DFT results

Ga₂BaGeTe₅ (No. 46) was studied in r²SCAN+rVV10, where its net magnetic moment μ equals 0.00 Bohr magnetons per atom. VNbSrO₆ (No. 14) was studied in r²SCAN+rVV10, where its formation enthalpy equals -3.02 eV per atom.